Calculated properties

crystal, space group, case, functional, remark, result
In5AlAs2P4, P1, -, PBEsol, -, hole mass (harmonic mean over directions) 0.154 m_e; energy of mixing from In5AlAs6 and In5AlP6 in the R3 structure 2.587 meV/atom
Ir₂Co₂PbGeO₁₂, "P31m, No. 157", -, HSE06, -, largest spin moment on one atom 0.956 μB
Hf₃PdNi₂Al₃(101̄0) slab, "P6̄2m, No. 189", film 12.0 angstroms in thickness, r2SCAN, -, density of states within about 0.2 eV of the Fermi level 0.520 states/eV per atom
boron arsenide, -, "(110)-oriented slab, about 12 Å thick, with antimony in place of the outermost arsenic", r2SCAN+D3(BJ), doubtful, work function 4.49 eV